{"formula": "Fe2CoNi", "sg": "P4/mmm", "case": "+1% biaxial strain in the (001) plane, other dimensions held", "xc": "MACE-MPA-0 (machine-learned potential)", "energy relative to the unstrained cell [meV/atom]": 2.828, "mean in-plane stress, positive in tension [GPa]": 3.797}